r²SCAN+rVV10 predicts that (0001)-oriented wurtzite Al0.67Sc0.33N between short-circuited titanium-terminated TiN(111) electrodes (8 cation planes thick, ordered alloy with zigzag chains of the rarer cation, rock-salt TiN strained to fit the film, abrupt single-domain model, polarized from bottom to top, with one N vacancy in the layer of cation plane 5 from the bottom, one per 55 Å², neutral cell) (remark: not checked against measurements; the electrode is strained by up to 5.6%) has an uncorrected vacancy formation energy referenced to N2 at 0 K of 4.90 eV, a number of electrons donated by the defect to the bottom electrode's own atoms (Bader analysis) of 0.20 and a Bader electron transfer from the defect to the top electrode atoms of -0.02.

spin-polarized r²SCAN+rVV10 on geometries relaxed without spin predicts that a shorted capacitor of wurtzite Al0.67Sc0.33N (0001) between Pt(111) electrodes (8 cation planes thick, ordered alloy with zigzag chains of the rarer cation, fcc Pt strained to fit the film, abrupt single-domain model, polarized from bottom to top, with one N vacancy in the layer of cation plane 2 from the bottom, one per 55 Å², neutral cell) (remark: not checked against measurements) has an uncorrected vacancy formation energy referenced to N2 at 0 K of 3.64 eV.